Computed values

## polar orthorhombic (Pca21) HfO2 with Gd on 12.5% of the cation sites and F on 6.25% of the anion sites, zero stress, one Hf28Gd4O60F4 special quasirandom structure (SQS)
r2SCAN+rVV10 results
effective coordination number of gadolinium: 6.9
mean interatomic distance from Gd to its bonded neighbors: 2.298 angstrom
effective coordination number of hafnium: 6.7
mean interatomic distance from Hf to its bonded neighbors: 2.132 angstrom
effective coordination number of oxygen: 3.4
mean interatomic distance from O to its bonded neighbors: 2.140 angstrom

## HfO2 + 6.25 at.% Gd (cation basis), orthorhombic Pbca, antipolar, with 1.56% of O sites empty to balance the dopant charge, film constrained in plane to the (001) net of the polar phase, biaxially strained by -1%, own lowest-energy orientation, alloy modeled by one Hf30Gd2O63 SQS
r2SCAN+rVV10 results
effective coordination number of gadolinium: 6.9
mean interatomic distance from Gd to its bonded neighbors: 2.308 angstrom
effective coordination number of hafnium: 6.7
mean interatomic distance from Hf to its bonded neighbors: 2.121 angstrom
effective coordination number of oxygen: 3.4
mean interatomic distance from O to its bonded neighbors: 2.126 angstrom